Simulation summary

Task: estimate the PET-OMat-S (machine-learned potential) result for BaSrCa$_2$Zn (P4/mmm, tetragonal).
Answer: Hill-averaged shear modulus G$_H$ 7.83 GPa, isotropic Young's modulus in the Voigt–Reuss–Hill (VRH) scheme 20.27 GPa, c$_{11}$ 29.02 GPa, c$_{12}$ 10.01 GPa, c$_{13}$ 10.62 GPa and c$_{33}$ 26.85 GPa

Task: estimate the PBEsol result for InAl$_4$As$_2$Sb$_3$ (Cm, monoclinic).
Answer: Hill-averaged shear modulus G$_H$ 30.09 GPa, isotropic Young's modulus in the Voigt–Reuss–Hill (VRH) scheme 76.78 GPa, ν$_{VRH}$ 0.276, Vickers hardness (empirical model) 4.544 GPa and longitudinal sound speed in the polycrystalline material 4.657 km s⁻¹

Task: estimate the MACE-MPA-0 (machine-learned potential) result for AuMn3N (P-4m2, #115) (remark: doubtful).
Answer: Hill-averaged shear modulus G$_H$ 71.75 GPa, isotropic Young's modulus in the Voigt–Reuss–Hill (VRH) scheme 180.9 GPa, max. Γ phonon freq. (computed cell) 553.1 cm-1, ν$_{VRH}$ 0.260, longitudinal sound speed in the polycrystalline material 4.718 km s⁻¹ and v$_t$ (polycrystal) 2.686 km s⁻¹

Q: What does MACE-MPA-0 (machine-learned potential) give for Li2NaAuO (P4/mmm)?
A: The Hill-averaged shear modulus G$_H$ is 27.38 GPa, the isotropic Young's modulus in the Voigt–Reuss–Hill (VRH) scheme is 68.68 GPa, the c$_{11}$ is 80.73 GPa, the c$_{12}$ is 51.03 GPa, the c$_{13}$ is 20.60 GPa and the c$_{33}$ is 78.35 GPa.

Q: What does MACE-MPA-0 (machine-learned potential) give for Cd$_3$ZnS$_3$Se (Pm, monoclinic)?
A: The Hill-averaged shear modulus G$_H$ is 17.08 GPa, the isotropic Young's modulus in the Voigt–Reuss–Hill (VRH) scheme is 46.02 GPa, the ν$_{VRH}$ is 0.347, the longitudinal sound speed in the polycrystalline material is 3.942 km s⁻¹, the v$_t$ (polycrystal) is 1.907 km s⁻¹ and the elastic Debye temperature θ$_D$ is 216.7 K.

Task: estimate the PBEsol result for Rb2Li2ThO4 (C2/m).
Answer: Hill-averaged shear modulus G$_H$ 22.20 GPa, isotropic Young's modulus in the Voigt–Reuss–Hill (VRH) scheme 58.43 GPa, ν$_{VRH}$ 0.316, longitudinal sound speed in the polycrystalline material 3.964 km s⁻¹ and v$_t$ (polycrystal) 2.056 km s⁻¹

Task: estimate the SevenNet-0+D3(BJ) (machine-learned potential) result for PNO$_2$F$_6$ (Cmmm, orthorhombic).
Answer: Hill-averaged shear modulus G$_H$ 10.65 GPa, isotropic Young's modulus in the Voigt–Reuss–Hill (VRH) scheme 28.06 GPa and ν$_{VRH}$ 0.317

Task: estimate the PET-MAD-S 1.6 (machine-learned potential) result for AgAlSeTe (I2$_1$2$_1$2$_1$, orthorhombic).
Answer: Hill-averaged shear modulus G$_H$ 16.54 GPa, isotropic Young's modulus in the Voigt–Reuss–Hill (VRH) scheme 44.56 GPa, ν$_{VRH}$ 0.347, longitudinal sound speed in the polycrystalline material 3.706 km s⁻¹, v$_t$ (polycrystal) 1.794 km s⁻¹ and elastic Debye temperature θ$_D$ 198.7 K

Task: estimate the MACE-MPA-0 (machine-learned potential) result for RbNaCdO$_2$ (C2/m, monoclinic).
Answer: Hill-averaged shear modulus G$_H$ 17.55 GPa, isotropic Young's modulus in the Voigt–Reuss–Hill (VRH) scheme 45.14 GPa, ν$_{VRH}$ 0.286, longitudinal sound speed in the polycrystalline material 3.634 km s⁻¹, v$_t$ (polycrystal) 1.990 km s⁻¹ and elastic Debye temperature θ$_D$ 247.8 K

Task: estimate the PBEsol result for Mg4Se3Te (Cm).
Answer: Hill-averaged shear modulus G$_H$ 13.34 GPa, isotropic Young's modulus in the Voigt–Reuss–Hill (VRH) scheme 36.34 GPa, max. Γ phonon freq. (computed cell) 302.7 cm-1, ν$_{VRH}$ 0.361, longitudinal sound speed in the polycrystalline material 4.227 km s⁻¹ and v$_t$ (polycrystal) 1.968 km s⁻¹

Q: What does PBEsol give for InPS (P2$_1$/m, monoclinic)?
A: The Hill-averaged shear modulus G$_H$ is 33.67 GPa, the isotropic Young's modulus in the Voigt–Reuss–Hill (VRH) scheme is 86.67 GPa, the ν$_{VRH}$ is 0.287, the longitudinal sound speed in the polycrystalline material is 4.780 km s⁻¹, the v$_t$ (polycrystal) is 2.612 km s⁻¹ and the elastic Debye temperature θ$_D$ is 319.8 K.

Task: estimate the HSE06 result for CaNi$_3$Al$_2$ (P6/mmm, hexagonal).
Answer: Hill-averaged shear modulus G$_H$ 69.79 GPa, isotropic Young's modulus in the Voigt–Reuss–Hill (VRH) scheme 172.9 GPa, c$_{11}$ 186.3 GPa, c$_{12}$ 54.22 GPa, c$_{13}$ 69.47 GPa and c$_{33}$ 244.2 GPa